{"compound": "tetragonal ordered Hf0.5Ti0.5N", "space_group": "No. 123", "system": "(110)-oriented surface, 4.4 Å thin film", "method": "PBEsol", "⟨d_NN⟩ [angstrom]": 2.102, "film thickness measured between the outermost atomic centers [angstrom]": 2.313, "minimum distance between any two atoms [angstrom]": 2.086}
{"compound": "orthorhombic TiVSi2", "space_group": "No. 65", "system": "(010)-oriented surface, 8.4 Å thin film", "method": "PBEsol", "⟨d_NN⟩ [angstrom]": 2.511, "film thickness measured between the outermost atomic centers [angstrom]": 6.473, "minimum distance between any two atoms [angstrom]": 2.487}
{"compound": "xenotime yttrium orthophosphate", "system": "(110)-oriented surface, 12.2 Å thin film", "method": "r²SCAN", "⟨d_NN⟩ [angstrom]": 1.667, "film thickness measured between the outermost atomic centers [angstrom]": 11.55, "minimum distance between any two atoms [angstrom]": 1.529}
{"compound": "rock-salt lutetium monoselenide", "space_group": "No. 225", "system": "(110)-oriented surface, 15.9 Å thin film", "method": "PBE", "⟨d_NN⟩ [angstrom]": 2.787, "film thickness measured between the outermost atomic centers [angstrom]": 14.22, "minimum distance between any two atoms [angstrom]": 2.729}
{"compound": "tetragonal PtNiSi", "space_group": "No. 119", "system": "(100)-oriented surface, 7.8 Å thin film", "method": "PBEsol", "⟨d_NN⟩ [angstrom]": 2.336, "film thickness measured between the outermost atomic centers [angstrom]": 5.928, "minimum distance between any two atoms [angstrom]": 2.311}
{"compound": "HfSn2Te5Se", "system": "sheet", "method": "PBEsol", "⟨d_NN⟩ [angstrom]": 2.821, "height difference Δz between the highest and lowest atoms [angstrom]": 3.974, "unit cell dimension a [angstrom]": 3.847, "b [angstrom]": 21.38, "mean Te–neighbor distance (3 nearest neighbors) [angstrom]": 2.923}
{"compound": "Ga5P4Sb", "space_group": "Imm2", "system": "(100) surface, 8.0 Å film", "method": "PBE", "⟨d_NN⟩ [angstrom]": 2.391, "film thickness measured between the outermost atomic centers [angstrom]": 7.184, "minimum distance between any two atoms [angstrom]": 2.344}
{"compound": "TiNbSiGe", "space_group": "Cm", "system": "(010) surface, 3.6 Å film", "method": "PBE", "⟨d_NN⟩ [angstrom]": 2.556, "film thickness measured between the outermost atomic centers [angstrom]": 2.112, "minimum distance between any two atoms [angstrom]": 2.540}
{"compound": "trigonal ordered In0.5Ga0.5P0.5As0.5", "space_group": "No. 156", "system": "(11-20)-oriented surface, 6.1 Å thin film", "method": "PBEsol", "⟨d_NN⟩ [angstrom]": 2.426, "film thickness measured between the outermost atomic centers [angstrom]": 4.768, "minimum distance between any two atoms [angstrom]": 2.328}
{"compound": "Ba2ZrSnP2Cl2", "system": "freestanding sheet", "method": "PBEsol", "⟨d_NN⟩ [angstrom]": 2.753, "height difference Δz between the highest and lowest atoms [angstrom]": 4.694, "mean Sn–neighbor distance (3 nearest neighbors) [angstrom]": 2.865, "mean Zr–neighbor distance (3 nearest neighbors) [angstrom]": 2.484}
{"compound": "rhombohedral magnesium zirconate", "space_group": "No. 148", "method": "PBE", "remark": "doubtful", "⟨d_NN⟩ [angstrom]": 2.051, "lattice constant c [angstrom]": 14.26}
{"compound": "hcp elemental silver", "space_group": "No. 194", "system": "(10-10)-oriented surface, 12.4 Å thin film", "method": "PBEsol", "⟨d_NN⟩ [angstrom]": 2.826, "film thickness measured between the outermost atomic centers [angstrom]": 10.55, "minimum distance between any two atoms [angstrom]": 2.798}